Calculated properties

According to r2SCAN, AuGaS2 (gold gallium sulfide) (space group Cc) has a θ_D^el of 204.1 K. According to MEAM (force field), Pt2Cu3 (space group R-3m) (+2.4% biaxial strain in the (0001) plane, other dimensions held) (remark: without LO-TO splitting) has a top zone-centre optical mode of 168 cm-1. At the r2SCAN level, HfIrCoAl intermetallic (space group F-43m) shows a D(E) averaged from about 0.2 eV below to about 0.2 eV above E_F of 0.249 states/eV per atom, a Fermi velocity averaged over the Fermi surface of 5.264 10⁵ m/s, a spin polarization near the Fermi level of 99.87 % and a highest spin moment of any atom of 1.283 μ_B. According to LDA, B3 magnesium oxide has a B_0 of 132 GPa. Measurements on MgO (periclase, Fm-3m) find a bulk modulus of 163 GPa (adiabatic). At the PBEsol level, ordered LiScS0.5Te1.5 (space group C2) (remark: without LO-TO splitting) shows a top zone-centre optical mode of 331 cm-1. According to LDA, wurtzite zinc sulfide (space group P63mc) (+1.2% uniaxial strain parallel to [11-20]) has a calculated E_g^dir of 1.915 eV. Measurements on unstrained ZnS (2H, P63mc) find a band gap of 3.91 eV (2 K, gap at Gamma). According to HSE12s, In5AlN3P3 (space group P3m1) has a θ_D^el of 356.6 K. According to r2SCAN, aluminum phosphide (AlP) (space group P42/mnm) (-1.5% uniaxial strain parallel to [001]) has a minimum optical phonon frequency ω_min at the Γ point (imaginary modes negative) of 50.92 cm-1, a direction-averaged lattice contribution to the thermal conductivity at room temperature of 53.58 W/mK, a basal-plane (⊥ c) lattice thermal conductivity at room temperature of 45.99 W/mK, a c-axis phonon thermal conductivity κ_ph at room temperature of 68.75 W/mK and an average κ_L at room temperature (isotopically pure) of 53.58 W/mK. As measured, unstrained AlP (F-43m) has a thermal conductivity of 0.9 W/(cm K) (300 K). As measured, unstrained AlP (zincblende, F-43m) has a thermal conductivity of 90 W/(m K) (298 K). At the r2SCAN+SOC level, YTi2N3 (yttrium titanium nitride) (space group I4/mmm) shows a mean atomic volume of 11.3 Å3/atom. According to r2SCAN, L12 Ni3Pd (remark: without LO-TO splitting) has a top zone-centre optical mode of 271 cm-1. According to LC-ωPBE+SOC, lead telluride (PbTe) (space group P63/mmc) ((11-20) in-plane biaxial strain of +2.4%, no out-of-plane cell relaxation) has a calculated E_g^dir of 3.352 eV, a total energy per atom referenced to zero strain of 13.05 meV/atom and a mean in-plane stress (negative in compression) of 2.441 GPa. In experiments on unstrained PbTe (rocksalt, Fm-3m), the smallest direct gap is 0.32 eV (300 K, direct). At the HISS level, CuZn2Ga (space group P4/mmm) shows a mean atomic volume of 14.6 Å3/atom. According to r2SCAN, Au2AgIn2Sn intermetallic (space group P-4m2) ((001) in-plane biaxial strain of -2.25%, no out-of-plane cell relaxation) has a mean nearest-neighbour distance of 2.781 Å, a minimum distance from Sn to its nearest neighbors of 2.778 Å and a longest Sn bond length in the first coordination shell of 2.778 Å. According to HSE06, ordered PtSe0.5S0.5 (space group Fmmm) has a calculated E_gap of 1.33 eV. According to WC, CaCu2Ge2 (space group I4/mmm) (remark: doubtful: it includes the strain energy of another functional's geometry) has an E_form of -0.42 eV/atom. According to PBEsol, Ga2AlBN4 (space group P-42m) has a direction-averaged hole mass m_h (harmonic mean) of 0.614 m_e, a G_H of 140.2 GPa, a Young's modulus (Voigt–Reuss–Hill average) of 348.5 GPa, an elastic modulus C11 of 356.0 GPa and an elastic modulus C12 of 160.1 GPa. According to HSE06+D3(BJ), Hf2TaSe3Te3 (space group P3m1) (-4.5% biaxial strain in the (0001) plane) (remark: doubtful) has a D(E) averaged from about 0.2 eV below to about 0.2 eV above E_F of 0.370 states/eV per atom. According to r2SCAN, ordered In0.25Al0.75P0.5Sb0.25As0.25 (space group Amm2) (external pressure of 4.5 GPa) (remark: doubtful: the gap is so narrow that the bands may be crossed or inverted) has a calculated E_gap of 0.11 eV. According to PBEsol, Ag2AlBS4 (space group I-4) (remark: without LO-TO splitting) has a top zone-centre optical mode of 615 cm-1. At the HSE06 level, LiZnAsO4 (space group I-4) (on the lattice of LiZnPO4) shows a minimum optical phonon frequency ω_min at the Γ point (imaginary modes negative) of 173.0 cm-1. At the r2SCAN level, SrPdNiZn intermetallic (space group R3m) (remark: doubtful) shows a resistivity ρ at 300 K of 16.8 μΩ·cm. At the PET-OMat-S (machine-learned potential) level, Nb3W2Mo intermetallic (space group P2/m) shows a G_H of 64.62 GPa, a Young's modulus (Voigt–Reuss–Hill average) of 176.7 GPa, a Hill-averaged Poisson ratio of 0.367, a longitudinal sound velocity v_l (polycrystalline) of 5.057 km/s, a polycrystalline shear wave velocity of 2.316 km/s and a θ_D^el of 301.9 K. At the r2SCAN level, HfAu2Al (space group P63/mmc) shows a mean atomic volume of 18.2 Å3/atom. At the r2SCAN level, ScCuAl2 (space group P4/mmm) (remark: without LO-TO splitting) shows a top zone-centre optical mode of 368 cm-1.